formula, symmetry, case, method, result
CaMgSnO4, Imma, -, r2SCAN meta-GGA, highest longitudinal-optic (LO) polar mode frequency 701 cm⁻¹
BaTm2O4, Pnma, at 300 K, r2SCAN meta-GGA, median MFP of heat-carrying phonons 43 nm; median phonon group velocity (heat-carrying modes) 2.5 km/s; thermal-conductivity-weighted median phonon lifetime 15 ps